At the r²SCAN level, RbK2NaCl4 in P2/m shows a static dielectric constant of 7.0.
At the PBEsol level, Mg2BN2Br in C2/c shows a static dielectric constant of 9.9.